ordered Mg0.4Cd0.2Zn0.4Se (space group R3m, #160) by PET-OMat-S (machine-learned potential) -> elastic constant C44 15.35 GPa, Poisson's ratio (Hill average) 0.330, longitudinal speed of sound in a polycrystal 4.078 km/s, transverse speed of sound in a polycrystal 2.055 km/s, elastic Debye temperature 231.1 K